Relaxed structures from a DFT study of interstitial Cu in Al4Sb3As (P-43m)

They can include metastable forms and reference structures, such as a clean host or a free molecule. Learned potentials proposed many of the starting structures, and made any amorphous part.

A periodic cell (Al24As6CuSb18, charge +1), relaxed in r2SCAN+rVV10:
49
Lattice="-6.0351 -6.0351 6.0351 -6.0351 6.0351 6.0351 -6.0351 0 -12.0703" pbc="T T T"
Al -7.499 1.446 -7.488
Sb -9.06 -3.016 -6.11
As -6.043 0.03 -6.024
Sb -9.052 3.02 -6.04
Al -10.662 -4.603 -4.606
Al -7.47 -1.419 -4.597
Al -4.577 1.45 -4.567
Al -10.613 1.458 -4.586
Cu -8.433 -3.636 -3.648
Sb -12.076 -3.026 -3.021
Sb -15.084 -0.006 -3.019
Sb -9.052 -0.004 -3.017
Sb -3.019 -0.014 -3.013
Sb -12.061 3.031 -3.022
Al -10.614 -1.467 -1.453
Al -13.482 1.422 -1.473
Al -7.482 1.456 -1.452
Al -16.653 -1.445 -1.448
Al -4.595 -1.384 -1.384
Al -10.671 4.589 -1.396
Sb -9.045 -3.024 0.006
As -12.057 -0.009 -0.009
As -6.061 0.031 0.029
Sb -9.049 3.028 -0.008
Al -13.486 -1.469 1.42
Al -10.596 1.423 1.42
Al -7.477 -1.452 1.459
Al -4.584 1.457 1.461
Al -7.48 4.581 1.453
Sb -12.063 -3.015 3.023
Sb -6.03 -3.02 3.033
Sb -15.085 -0.063 3.023
Sb -9.048 -0.004 3.021
Sb -3.024 -0.015 3.023
Sb -11.998 3.017 3.027
Sb -6.031 3.023 3.022
Al -7.486 -4.588 4.591
Al -10.612 -1.451 4.592
Al -4.652 -1.384 4.6
Al -13.489 1.429 4.636
Al -7.49 1.466 4.583
Sb -9.052 -3.024 6.037
Sb -9.065 3.024 6.03
As -6.046 6.021 6.026
As -12.05 -0.013 6.054
As -6.064 0.036 6.063
Al -7.49 -1.454 7.48
Al -10.614 1.458 7.492
Al -7.49 4.582 7.481

A periodic cell (Al24As6CuSb18, charge +3), relaxed in r2SCAN+rVV10:
49
Lattice="-6.0351 -6.0351 6.0351 -6.0351 6.0351 6.0351 -6.0351 0 -12.0703" pbc="T T T"
Sb -9.043 -0.014 -9.041
Al -7.491 1.439 -7.462
Sb -9.073 -3.045 -5.998
As -6.024 -0.002 -6.05
Sb -9.044 3.014 -6.024
Al -10.682 -4.644 -4.615
Al -13.501 -1.4 -4.589
Al -7.451 -1.396 -4.6
Al -4.607 1.443 -4.595
Al -10.638 1.452 -4.61
Sb -12.06 -3.041 -3.014
Cu -9.041 -3.033 -3.033
Sb -15.086 0 -3.002
Sb -9.055 0.003 -3.017
Sb -3.015 0 -3.029
Sb -12.071 3.007 -3.024
Sb -6.031 3.006 -3.005
Al -16.649 -1.448 -1.442
Al -10.651 -1.397 -1.428
Al -4.599 -1.398 -1.438
Al -13.495 1.444 -1.434
Al -7.465 1.449 -1.423
Al -10.63 4.59 -1.444
Sb -9.034 -3.045 -0.036
As -12.08 -0.001 0.02
As -6.021 0.017 0.007
Sb -9.057 3.011 -0.007
Al -7.447 -1.4 1.439
Al -1.461 -1.449 1.434
Al -10.613 1.442 1.431
Al -7.488 4.586 1.445
Al -13.506 -1.446 1.45
Al -4.585 1.456 1.459
Sb -6.035 -3.037 3.02
Sb -15.086 0.01 3.02
Sb -9.061 -0.011 3.008
Sb -12.079 2.996 3.018
Sb -6.033 3.008 3.02
Al -7.487 -4.587 4.589
Al -10.604 -1.447 4.605
Al -4.622 -1.401 4.601
Al -13.455 1.393 4.623
Al -7.481 1.455 4.581
As -6.048 0.018 6.033
Sb -9.078 3 6.011
As -6.061 6 6.01
Sb -9.028 -3.033 6.063
As -12.04 -0.036 6.066
Al -10.614 1.449 7.488

A periodic cell (Al24As6CuSb18, charge -1), relaxed in r2SCAN+rVV10 with forces of up to 0.12 eV/Å left:
49
Lattice="-6.0351 -6.0351 6.0351 -6.0351 6.0351 6.0351 -6.0351 0 -12.0703" pbc="T T T"
Sb -9.03 -0.025 -9.049
Al -7.449 1.475 -7.513
As -5.993 0.059 -6.079
Sb -9.053 -3.012 -6.002
As -12.064 0.008 -6.039
Sb -9.025 3.014 -6.043
Al -10.647 -4.631 -4.633
Al -13.499 -1.435 -4.597
Al -7.432 -1.425 -4.636
Al -10.608 1.458 -4.592
Al -4.563 1.485 -4.623
Cu -9.008 -3.087 -3.077
Sb -12.023 -3.016 -3.052
Sb -6.061 -3.013 -3.017
Sb -15.066 -0.007 -3.003
Sb -9.028 -0.009 -3.037
Sb -3.025 -0.012 -3.044
Sb -12.069 3.019 -3.02
Al -10.595 -1.463 -1.459
Al -7.471 1.46 -1.459
Al -10.608 4.593 -1.463
Al -4.587 -1.448 -1.45
Al -13.509 1.475 -1.42
Sb -9.007 -3.011 -0.026
As -12.055 0.034 -0.006
As -6.016 0.008 -0.011
Sb -9.056 3.012 -0.007
Al -13.484 -1.437 1.423
Al -7.446 -1.438 1.445
Al -4.567 1.417 1.449
Al -10.637 1.464 1.452
Al -7.471 4.551 1.46
Sb -12.049 -3.01 3.005
Sb -6.029 -3.049 3.019
Sb -15.072 0.005 2.995
Sb -9.058 -0.02 3.004
Sb -6.033 2.972 3.014
Al -7.473 -4.65 4.579
Al -10.581 -1.486 4.611
Al -4.591 -1.452 4.592
Al -13.485 1.415 4.6
Al -7.49 1.419 4.584
Al -4.579 4.545 4.558
Sb -9.01 -3.055 6.046
Sb -9.085 2.976 6.028
As -6.047 5.945 5.992
As -12.047 -0.079 6.053
Al -10.628 1.383 7.486
Al -7.506 4.546 7.453

A periodic cell (Al24As6CuSb18, atomic moments summing to 0.3 μB), relaxed in r2SCAN+rVV10:
49
Lattice="-6.0351 -6.0351 6.0351 -6.0351 6.0351 6.0351 -6.0351 0 -12.0703" pbc="T T T"
Sb -9.035 -0.023 -9.052
Al -7.462 1.451 -7.499
As -6.006 0.026 -6.064
Sb -9.047 -3.02 -6.025
Sb -9.031 3.011 -6.042
Al -10.64 -4.626 -4.628
Al -7.443 -1.433 -4.62
Al -10.616 1.45 -4.6
Al -4.573 1.456 -4.606
Cu -9.011 -3.089 -3.073
Sb -12.041 -3.024 -3.045
Sb -15.07 -0.011 -3.013
Sb -9.033 -0.008 -3.033
Sb -3.015 -0.014 -3.038
Sb -12.066 3.015 -3.024
Al -10.603 -1.459 -1.458
Al -7.464 1.451 -1.45
Al -10.615 4.584 -1.454
Al -4.585 -1.442 -1.445
Al -13.501 1.448 -1.441
Sb -9.021 -3.02 -0.017
As -12.054 0.009 -0.01
As -6.015 0.008 -0.005
Sb -9.05 3.01 -0.008
Al -13.486 -1.449 1.425
Al -7.447 -1.441 1.439
Al -10.619 1.441 1.439
Al -7.47 4.562 1.448
Al -4.568 1.431 1.451
Sb -12.053 -3.018 3.009
Sb -6.027 -3.039 3.015
Sb -15.073 -0.003 3.001
Sb -9.049 -0.02 3.004
Sb -12.075 3.013 3.013
Sb -6.028 2.99 3.012
Al -7.475 -4.621 4.578
Al -10.591 -1.477 4.598
Al -4.594 -1.446 4.59
Al -13.482 1.416 4.603
Al -7.485 1.435 4.577
Al -4.576 4.558 4.57
Sb -9.023 -3.043 6.041
As -12.044 -0.049 6.047
As -6.032 0.009 6.025
Sb -9.068 2.993 6.024
As -6.043 5.981 6.002
Al -7.465 -1.437 7.465
Al -10.617 1.416 7.483
Al -7.491 4.558 7.461

A periodic cell (Al24As6CuSb18, charge +2, atomic moments summing to 0.5 μB), relaxed in r2SCAN+rVV10:
49
Lattice="-6.0351 -6.0351 6.0351 -6.0351 6.0351 6.0351 -6.0351 0 -12.0703" pbc="T T T"
Sb -9.046 -0.011 -9.044
Al -7.493 1.438 -7.463
Al -10.616 4.583 -7.477
Sb -9.064 -3.036 -6.015
As -6.026 0.002 -6.045
Sb -9.047 3.019 -6.024
Al -10.668 -4.624 -4.61
Al -13.508 -1.415 -4.594
Al -7.455 -1.42 -4.603
Al -10.635 1.446 -4.606
Al -4.606 1.439 -4.585
Sb -12.069 -3.032 -3.014
Cu -9.037 -3.035 -3.034
Sb -15.086 -0.002 -3.006
Sb -9.053 -0.01 -3.017
Sb -3.015 -0.004 -3.025
Sb -12.067 3.013 -3.024
Sb -6.037 3.012 -3.006
Al -10.647 -1.421 -1.429
Al -4.594 -1.414 -1.434
Al -13.495 1.438 -1.444
Al -7.468 1.443 -1.425
Al -10.63 4.587 -1.442
Sb -9.04 -3.035 -0.018
As -12.076 0 0.016
As -6.021 0.016 0.008
Sb -9.056 3.017 -0.007
Al -13.507 -1.449 1.447
Al -7.451 -1.413 1.442
Al -10.61 1.44 1.432
Al -7.486 4.58 1.446
Al -4.584 1.458 1.461
Sb -6.035 -3.03 3.02
Sb -15.086 0.014 3.019
Sb -9.058 -0.009 3.01
Sb -12.072 3.004 3.017
Sb -6.034 3.017 3.022
Al -7.489 -4.585 4.589
Al -10.611 -1.451 4.6
Al -4.617 -1.413 4.598
Al -13.468 1.409 4.619
Al -7.484 1.457 4.58
As -6.048 0.016 6.032
Sb -9.068 3.009 6.021
As -6.055 6.013 6.017
Sb -9.038 -3.025 6.054
As -12.048 -0.024 6.059
Al -10.614 1.451 7.488
Al -7.491 4.583 7.474

A periodic cell (Al24As6CuSb18, charge +1), relaxed in r2SCAN+rVV10 with forces of up to 0.10 eV/Å left:
49
Lattice="-6.0351 -6.0351 6.0351 -6.0351 6.0351 6.0351 -6.0351 0 -12.0703" pbc="T T T"
Al -7.497 1.417 -7.502
As -6.059 -0.034 -6.061
Sb -9.089 -3.036 -6.035
Sb -9.087 2.981 -6.044
Al -10.67 -4.619 -4.617
Al -7.501 -1.464 -4.611
Al -10.695 1.411 -4.627
Al -4.609 1.402 -4.628
Sb -12.095 -3.038 -3.037
Sb -9.079 0.004 -3.033
Sb -3.046 -0.033 -3.044
Sb -12.117 2.979 -3.034
Sb -6.055 2.973 -3.026
Cu -8.855 2.847 -2.861
Al -10.666 -1.461 -1.456
Al -4.594 -1.497 -1.47
Al -13.575 1.416 -1.452
Al -10.665 4.547 -1.476
Al -7.428 1.351 -1.386
Sb -9.089 -3.04 -0.028
As -6.014 -0.079 0.031
As -12.115 -0.027 -0.018
Sb -9.067 2.975 -0.025
Al -13.547 -1.475 1.425
Al -7.518 -1.502 1.446
Al -10.672 1.407 1.427
Al -4.594 1.43 1.446
Al -7.491 4.579 1.418
Sb -6.059 -3.049 3.011
Sb -15.119 -0.038 2.996
Sb -9.089 -0.032 2.988
Sb -3.037 -0.034 3.012
Sb -12.104 2.994 2.996
Sb -6.066 2.991 2.995
Al -7.516 -4.614 4.567
Al -10.658 -1.451 4.587
Al -4.617 -1.473 4.577
Al -13.543 1.42 4.574
Al -7.519 1.426 4.558
Al -4.631 4.567 4.579
Sb -9.087 -3.042 6.007
As -12.098 -0.007 6.02
As -6.08 -0.027 6.004
Sb -9.073 2.98 6.025
As -6.074 6.012 6.014
Al -7.518 -1.478 7.46
Al -10.649 1.425 7.474
Al -7.516 4.57 7.454
Sb -9.087 -0.039 9.037

A periodic cell (Al24As6CuSb18, charge -1), relaxed in r2SCAN+rVV10 with forces of up to 0.10 eV/Å left:
49
Lattice="-6.0351 -6.0351 6.0351 -6.0351 6.0351 6.0351 -6.0351 0 -12.0703" pbc="T T T"
Al -7.49 1.426 -7.518
Sb -9.098 -3.039 -6.119
As -6.058 -0.019 -6.066
Sb -9.041 3.014 -6.083
Al -7.517 -1.475 -4.665
Al -10.633 -4.608 -4.647
Al -4.624 1.376 -4.575
Al -10.629 1.452 -4.644
Sb -12.107 -3.048 -3.088
Sb -9.058 -0.012 -3.111
Sb -12.064 3.02 -3.056
Sb -6.095 -2.99 -3.018
Sb -3.006 -0.02 -3.023
Sb -6.063 2.991 -3.021
Al -10.581 -1.558 -1.512
Al -4.55 -1.477 -1.468
Al -13.518 1.439 -1.493
Al -10.618 4.615 -1.49
Al -7.477 1.364 -1.409
Cu -9.448 0.278 -0.32
Sb -9.096 -3.179 -0.046
As -12.047 -0.001 -0.048
As -5.904 0.019 -0.039
Sb -9.07 3.065 -0.018
Al -7.84 -1.108 1.061
Al -13.48 -1.474 1.397
Al -4.526 1.444 1.448
Al -7.475 4.608 1.427
Al -10.617 1.47 1.526
Sb -6.23 -2.885 2.817
Sb -15.076 -0.027 2.933
Sb -3.018 -0.042 3.016
Sb -6.033 2.999 2.983
Sb -9.086 0.015 3.113
Al -7.438 -4.544 4.499
Al -4.673 -1.524 4.479
Al -10.634 -1.489 4.595
Al -13.514 1.363 4.553
Al -7.46 1.448 4.601
Sb -9.025 -3.041 6.007
As -12.048 -0.02 6.018
As -6.014 -0.02 5.996
Sb -9.047 2.992 6.036
Al -7.497 -1.439 7.432
Al -7.486 4.592 7.442
Al -10.687 1.498 7.503
Sb -9.072 0.011 9.01
Al -10.618 -1.46 10.578
As -12.077 -0.005 12.006

A periodic cell (Al24As6CuSb18, charge -1), relaxed in r2SCAN+rVV10 with forces of up to 0.11 eV/Å left:
49
Lattice="-6.0351 -6.0351 6.0351 -6.0351 6.0351 6.0351 -6.0351 0 -12.0703" pbc="T T T"
Al -7.446 1.403 -7.516
Sb -9.042 -2.954 -6.039
As -6.007 0.004 -6.037
Sb -9.016 2.901 -6.014
Al -10.623 -4.628 -4.628
Al -7.48 -1.394 -4.58
Al -10.622 1.389 -4.572
Al -4.571 1.443 -4.582
Sb -12.045 -3.01 -3.029
Sb -6.031 -2.994 -3.018
Sb -9.048 -0.001 -2.963
Sb -3.011 -0.025 -3.038
Sb -12.022 3.06 -3.037
Al -13.524 1.478 -1.514
Al -10.639 -1.446 -1.421
Al -4.583 -1.431 -1.433
Al -7.459 1.455 -1.413
Al -10.589 4.582 -1.405
Al -16.406 -1.193 -1.201
Sb -9.051 -3.007 0.017
As -12.085 0.011 0.013
As -6.027 0.01 0.034
As -0.105 0.04 0.009
Sb -9.009 3.019 0.048
Cu -14.825 0.217 0.214
Al -1.47 -1.451 1.437
Al -13.538 -1.512 1.471
Al -7.478 -1.445 1.464
Al -10.618 1.453 1.455
Al -4.627 1.503 1.494
Al -7.401 4.535 1.513
Sb -12.032 -3.031 3.048
Sb -6.028 -3.009 3.033
Sb -9.037 0.023 3.032
Sb -3.023 0.005 2.989
Sb -15.077 0.005 3.07
Sb -5.864 3.147 3.168
Al -7.427 1.507 4.547
Al -7.531 -4.568 4.568
Al -10.61 -1.43 4.608
Al -4.589 -1.393 4.589
Al -13.498 1.477 4.61
Sb -9.074 -3.018 6.042
As -12.087 -0.004 6.042
As -6.055 0.013 6.028
Sb -9.05 3.013 6.009
Al -10.648 1.475 7.441
Al -7.463 -1.46 7.452
Sb -9.023 0.037 8.941

A periodic cell (Al24As6CuSb18, charge +1), relaxed in r2SCAN+rVV10 with forces of up to 0.13 eV/Å left:
49
Lattice="-6.0351 -6.0351 6.0351 -6.0351 6.0351 6.0351 -6.0351 0 -12.0703" pbc="T T T"
Al -7.445 1.44 -7.531
Sb -9.032 -3.01 -6.06
As -6.006 0.007 -6.066
Sb -9.039 3.05 -6.122
Al -10.589 -4.576 -4.607
Al -7.437 -1.464 -4.635
Al -4.516 1.423 -4.638
Al -10.662 1.451 -4.625
Cu -8.313 2.301 -3.734
Sb -12.039 -3.005 -3.045
Sb -9.053 -0.063 -3.039
Sb -2.986 -0.005 -3.031
Sb -12.065 3.025 -3.038
Al -4.56 -1.447 -1.468
Al -13.517 1.457 -1.477
Al -10.596 4.581 -1.479
Al -10.65 -1.453 -1.418
Al -7.446 1.445 -1.426
Sb -9.021 -3 -0.029
As -12.047 0.036 -0.019
As -6.002 -0.003 -0.014
Sb -9.024 3.027 -0.017
Al -13.46 -1.4 1.432
Al -7.462 -1.441 1.436
Al -10.59 1.465 1.441
Al -4.562 1.464 1.431
Al -7.454 4.587 1.441
Sb -11.941 -3.011 3.006
Sb -6.014 -3.004 2.999
Sb -15.062 0.002 2.999
Sb -9.038 0.004 2.999
Sb -3.001 0.008 2.994
Sb -12.045 3.029 2.998
Sb -6.008 3.019 3.01
Al -7.474 -4.56 4.56
Al -10.594 -1.373 4.633
Al -4.56 -1.443 4.561
Al -13.498 1.463 4.556
Al -7.473 1.46 4.566
As -6.041 -5.998 6.034
Sb -9.041 -3.003 6.016
As -12.073 0.033 6.038
As -6.027 -0.008 5.993
Sb -9.034 3.023 6.019
Al -7.466 -1.445 7.462
Al -10.602 1.468 7.475
Al -7.474 4.597 7.461
Sb -9.036 0 9.031
Al -10.664 -1.375 10.598

A periodic cell (Al24As6CuSb18, charge +1), relaxed in r2SCAN+rVV10 with forces of up to 0.12 eV/Å left:
49
Lattice="-6.0351 -6.0351 6.0351 -6.0351 6.0351 6.0351 -6.0351 0 -12.0703" pbc="T T T"
Sb -9.014 -0.02 -9.077
Al -7.463 1.443 -7.505
Sb -9.065 -3.061 -6.092
As -12.029 0 -6.051
As -6.018 -0.018 -6.068
Sb -9.018 3.013 -6.05
Al -7.528 -1.451 -4.699
Al -10.623 -4.603 -4.613
Al -13.471 -1.441 -4.606
Al -10.587 1.446 -4.61
Al -4.595 1.414 -4.6
Al -13.484 4.575 -4.619
Sb -2.98 -0.006 -3.061
Sb -12.052 -3.028 -3.039
Sb -6.057 -2.944 -3.036
Sb -9.02 -0.02 -3.05
Sb -12.049 3 -3.049
Al -16.618 -1.454 -1.46
Al -10.618 -1.439 -1.49
Al -4.534 -1.434 -1.454
Al -13.494 1.435 -1.484
Al -7.459 1.424 -1.476
Al -10.616 4.567 -1.476
Sb -9.096 -3.012 -0.005
As -12.053 0.002 -0.032
As -6 0.004 -0.026
Sb -9.041 2.992 -0.039
Al -7.418 -1.512 1.35
Al -13.484 -1.447 1.423
Al -10.617 1.448 1.408
Al -4.553 1.427 1.44
Al -7.481 4.534 1.417
Sb -12.058 -3.031 2.995
Sb -6.013 -3.018 2.998
Sb -15.085 -0.025 2.983
Sb -8.934 -0.05 2.994
Sb -5.986 3.021 2.986
Cu -11.256 0.769 3.806
Al -7.442 -4.611 4.557
Al -10.548 -1.556 4.587
Al -4.566 -1.439 4.56
Al -13.598 1.462 4.578
Al -7.417 1.459 4.58
As -12.038 0.003 6.023
Sb -9.023 3.007 6
Sb -8.981 -3.06 6.052
Al -10.578 1.461 7.473
Sb -9.027 -0.018 9.023
As -12.045 -0.017 12.04

A periodic cell (Al24As6CuSb18, atomic moments summing to 0.3 μB), relaxed in r2SCAN+rVV10:
49
Lattice="-6.0351 -6.0351 6.0351 -6.0351 6.0351 6.0351 -6.0351 0 -12.0703" pbc="T T T"
Al -7.472 1.42 -7.499
Sb -9.068 -3.034 -6.055
As -6.043 -0.052 -6.076
As -12.054 0.017 -6.044
Sb -9.018 2.999 -6.035
As -12.035 5.987 -6.021
Al -10.612 -4.61 -4.59
Al -7.492 -1.472 -4.615
Al -13.482 -1.433 -4.595
Al -10.6 1.438 -4.59
Al -4.609 1.409 -4.633
Al -13.504 4.566 -4.588
Sb -12.056 -3.029 -3.02
Sb -6.024 -3.008 -3.029
Sb -9.034 -0.018 -3.021
Sb -2.989 0 -3.044
Sb -12.058 2.997 -3.028
Al -4.575 -1.435 -1.46
Al -13.514 1.443 -1.461
Al -7.462 1.463 -1.474
Al -10.607 4.569 -1.474
Al -16.618 -1.468 -1.444
Al -10.625 -1.437 -1.441
Sb -9.038 -3.026 0.001
As -12.063 0.018 -0.009
As -5.999 0.045 -0.038
Sb -9.027 3.025 -0.015
Al -13.499 -1.432 1.428
Al -7.435 -1.424 1.396
Al -10.608 1.465 1.431
Al -4.568 1.47 1.428
Al -7.437 4.594 1.408
Cu -8.882 -3.192 2.836
Sb -12.039 -3.021 2.979
Sb -6.035 -3.02 3.006
Sb -15.065 0 3.017
Sb -9.02 0.002 2.983
Sb -3.015 -0.008 2.993
Sb -6.016 3.029 3.006
Al -10.572 -1.475 4.545
Al -7.437 -4.616 4.614
Al -4.588 -1.431 4.587
Al -13.482 1.446 4.589
Al -7.465 1.46 4.576
Sb -9.012 -3.015 6.019
As -12.029 0 6.003
Sb -9.049 3.021 6.019
Al -10.619 1.445 7.46
Sb -9.046 -0.007 9.036

A periodic cell (Al24As6CuSb18, charge -1), relaxed in r2SCAN+rVV10:
49
Lattice="-6.0351 -6.0351 6.0351 -6.0351 6.0351 6.0351 -6.0351 0 -12.0703" pbc="T T T"
Sb -9.068 -0.001 -8.989
Al -7.5 1.465 -7.453
Al -10.604 -1.463 -7.431
Sb -9.026 -3.026 -5.977
As -12.065 -0.011 -6.029
As -6.077 -0.008 -6.021
Sb -9.081 3.023 -6.008
Al -10.638 -4.583 -4.562
Al -10.634 1.435 -4.573
Al -4.63 1.46 -4.623
Al -7.419 -1.508 -4.504
Sb -3.007 0.028 -3.132
Sb -12.094 -3.001 -2.999
Sb -15.11 -0.009 -2.954
Sb -9.072 -0.028 -3.034
Sb -12.054 3.005 -2.978
Sb -6.055 3.012 -3.003
Sb -5.864 -2.876 -2.846
Al -7.561 1.459 -1.467
Al -10.636 -1.432 -1.424
Al -13.519 1.447 -1.411
Al -10.629 4.604 -1.418
Al -4.268 -1.122 -1.105
Sb -9.074 -3.03 -0.019
As -12.085 0.007 0.044
As -6.18 0.032 0.017
As -0.037 0.011 0.026
Sb -9.098 3.006 0.01
Cu -2.673 0.29 0.284
Al -7.534 -1.463 1.445
Al -4.626 1.387 1.406
Al -7.491 4.563 1.421
Al -13.542 -1.447 1.473
Al -10.683 1.498 1.516
Sb -6.001 -2.979 3.001
Sb -15.09 0.022 3.044
Sb -9.079 -0.012 3.002
Sb -6.036 3.012 3.012
Al -7.509 -4.558 4.496
Al -10.647 -1.416 4.591
Al -7.468 1.387 4.559
Al -13.473 1.51 4.55
Al -4.633 4.579 4.619
Sb -9.061 -2.963 6.04
As -12.11 -0.006 6.032
Sb -9.035 2.867 6.063
Al -7.506 -1.408 7.502
Al -10.647 1.375 7.502
Al -7.539 4.499 7.51

A periodic cell (Al24As6CuSb18, charge +1), relaxed in r2SCAN+rVV10:
49
Lattice="-6.0351 -6.0351 6.0351 -6.0351 6.0351 6.0351 -6.0351 0 -12.0703" pbc="T T T"
Sb -9.05 -0.012 -9.045
Al -7.492 1.438 -7.469
Al -10.619 4.582 -7.481
Sb -9.057 -3.021 -6.018
As -6.029 0.005 -6.039
Sb -9.054 3.018 -6.026
Al -10.657 -4.613 -4.607
Al -7.461 -1.435 -4.599
Al -10.637 1.442 -4.599
Al -4.594 1.443 -4.583
Sb -12.07 -3.02 -3.015
Cu -9.043 -3.035 -3.032
Sb -15.084 -0.001 -3.009
Sb -9.051 -0.007 -3.016
Sb -3.018 -0.002 -3.024
Sb -12.068 3.017 -3.016
Sb -6.035 3.018 -3.012
Al -10.638 -1.437 -1.432
Al -4.588 -1.43 -1.434
Al -13.507 1.442 -1.445
Al -7.465 1.442 -1.43
Al -10.628 4.584 -1.438
Sb -9.046 -3.02 -0.012
As -12.073 0.003 0.007
As -6.022 0.011 0.01
Sb -9.05 3.017 -0.004
Al -13.508 -1.452 1.443
Al -7.461 -1.435 1.441
Al -10.611 1.437 1.438
Al -7.483 4.581 1.45
Al -4.58 1.453 1.463
Sb -6.034 -3.019 3.022
Sb -15.086 0.012 3.018
Sb -9.053 -0.012 3.012
Sb -12.068 3.013 3.019
Sb -6.035 3.02 3.02
Al -7.489 -4.581 4.587
Al -10.611 -1.457 4.594
Al -4.605 -1.433 4.601
Al -13.484 1.423 4.612
Al -7.488 1.453 4.577
Sb -9.046 -3.02 6.049
As -6.047 0.012 6.031
Sb -9.058 3.015 6.027
As -6.051 6.022 6.025
As -12.053 -0.012 6.05
Al -7.48 -1.43 7.473
Al -10.614 1.455 7.489
Al -7.49 4.576 7.482

A periodic cell (Al24As6CuSb18, atomic moments summing to 0.3 μB), relaxed in r2SCAN+rVV10:
49
Lattice="-6.0351 -6.0351 6.0351 -6.0351 6.0351 6.0351 -6.0351 0 -12.0703" pbc="T T T"
Sb -9.041 -0.023 -9.045
Al -10.634 -1.442 -7.466
Al -7.469 1.462 -7.501
As -6.003 0.044 -6.067
Sb -9.044 -3.024 -6.02
Sb -9.036 3.022 -6.042
Al -10.656 -4.633 -4.634
Al -13.506 -1.435 -4.597
Al -7.439 -1.418 -4.625
Al -10.616 1.462 -4.595
Al -4.572 1.468 -4.601
Cu -8.895 -3.198 -3.182
Sb -12.044 -3.025 -3.049
Sb -15.072 -0.003 -3.007
Sb -9.027 0.004 -3.04
Sb -3.026 -0.014 -3.033
Sb -12.068 3.024 -3.02
Al -10.573 -1.481 -1.484
Al -10.618 4.597 -1.453
Al -4.599 -1.441 -1.442
Al -13.491 1.446 -1.435
Al -7.47 1.46 -1.45
Sb -9.012 -3.02 -0.009
As -12.036 -0.006 -0.028
As -6.026 0.011 -0.001
Sb -9.056 3.018 -0.008
Al -13.477 -1.442 1.416
Al -10.624 1.436 1.43
Al -7.451 -1.438 1.452
Al -4.573 1.429 1.454
Al -7.479 4.56 1.459
Sb -12.055 -3.009 3.013
Sb -6.029 -3.036 3.028
Sb -15.069 -0.001 2.995
Sb -9.055 -0.014 3.011
Sb -12.08 3.007 3.008
Sb -6.033 2.988 3.016
Al -7.484 -4.621 4.582
Al -10.592 -1.474 4.605
Al -13.479 1.41 4.618
Al -7.49 1.436 4.584
Al -4.582 4.562 4.566
Sb -9.027 -3.042 6.048
As -6.036 0.014 6.036
Sb -9.079 2.994 6.025
As -6.056 5.972 5.999
As -12.044 -0.055 6.061
Al -10.622 1.419 7.491
Al -7.504 4.556 7.465

A periodic cell (Al48As12CuSb36, charge +1), relaxed in r2SCAN+rVV10:
97
Lattice="6.0351 12.0703 6.0351 6.0351 6.0351 -12.0703 -6.0351 12.0703 -6.0351" pbc="T T T"
Al 1.409 19.528 -16.689
Sb 0.004 15.092 -15.089
Al 1.39 16.656 -13.465
Al 4.617 19.524 -13.477
As 6.012 12.092 -12.055
Sb 3.019 15.094 -12.081
Sb 3.029 21.113 -12.073
As 6.019 24.159 -12.05
As -0.023 18.124 -12.048
Al 4.576 10.614 -10.63
Al 1.455 13.507 -10.639
Al -1.458 16.641 -10.621
Al 4.594 16.646 -10.624
Al 1.455 19.549 -10.615
Al 4.591 22.686 -10.613
Sb 6.038 9.044 -9.065
Sb 3.022 12.067 -9.059
Sb 0.012 15.079 -9.069
Sb 6.045 15.083 -9.055
Sb 3.031 18.101 -9.061
Sb 0.01 21.121 -9.054
Sb 6.041 21.113 -9.057
Sb 3.02 24.137 -9.056
Al 4.578 7.478 -7.494
Al 1.456 10.608 -7.499
Al 7.495 10.61 -7.494
Al -1.419 13.484 -7.521
Al 4.603 13.504 -7.493
Al 1.47 16.637 -7.502
Al 7.484 16.658 -7.483
Al 4.592 19.548 -7.485
Al 1.452 22.693 -7.482
Al 7.486 22.685 -7.49
Al 4.595 25.58 -7.488
Sb -3.019 15.09 -6.117
As 0.031 18.1 -6.062
Sb 3.022 9.049 -6.041
As 0.009 12.061 -6.046
As 6.051 12.055 -6.047
Sb 3.038 15.078 -6.048
Sb 9.053 15.084 -6.044
As 6.035 18.1 -6.037
Sb 3.02 21.117 -6.044
Sb 9.053 21.113 -6.044
As 6.042 24.131 -6.044
Sb 3.022 27.15 -6.047
Al 1.455 7.468 -4.601
Al -1.417 10.589 -4.621
Al 4.603 10.611 -4.599
Al 1.485 13.484 -4.619
Al 7.492 13.509 -4.595
Al 4.597 16.646 -4.59
Al 10.621 16.648 -4.593
Al -1.42 16.695 -4.615
Al 7.485 19.546 -4.595
Al 1.46 19.55 -4.59
Al 4.596 22.682 -4.601
Cu -2.375 14.45 -3.667
Sb 0.006 3.013 -3.022
Sb 3.019 6.027 -3.015
Sb 0.013 9.038 -3.027
Sb -3.017 11.997 -3.018
Sb 3.039 12.058 -3.025
Sb 0.078 15.084 -3.015
Sb 6.045 15.079 -3.027
Sb -3.007 18.101 -3.028
Sb 3.018 18.091 -3.025
Sb 9.054 18.098 -3.029
Sb 0.004 21.116 -3.031
Sb 6.037 21.113 -3.027
Sb 3.021 24.129 -3.038
Al 1.388 4.642 -1.457
Al -1.46 7.486 -1.466
Al 4.594 7.479 -1.457
Al 1.471 10.604 -1.466
Al 4.598 13.517 -1.457
Al 7.489 16.649 -1.458
Al 4.595 19.538 -1.458
Al -1.444 19.56 -1.455
Al 1.464 22.675 -1.468
Al 1.456 16.711 -1.394
Sb 3.033 9.047 -0.005
As 0.031 12.04 -0.001
As 6.038 12.07 -0.002
Sb 3.02 15.082 -0.011
As 6.043 18.094 -0.011
Sb 3.023 21.108 -0.014
As 0 24.112 -0.029
Al 1.457 7.489 1.442
Al 4.594 10.623 1.443
Al 1.459 13.516 1.447
Al 7.49 13.517 1.438
Al 4.596 16.653 1.436
Al 1.46 19.556 1.457
Sb 3.02 12.062 3.014
Sb 3.022 18.091 3.009
Al 4.587 13.516 4.576
